r2SCAN shifted to the HSE06 gap gives Cm5Ru2O12 [C2/m] a n_∞ of 2.53, a high-frequency relative permittivity of 6.38, a n at 589 nm of 3.40, a long-wavelength refractive-index anisotropy of 0.252, a birefringence at 589 nm of 1.073 and a direct optical absorption onset E_onset at 1 μm⁻¹ of 1.81 eV.
r²SCAN gives Fe8Co2Rh [C2/m] a magnetization of 2.38 T and a degree of spin polarisation at the Fermi energy of -29 %.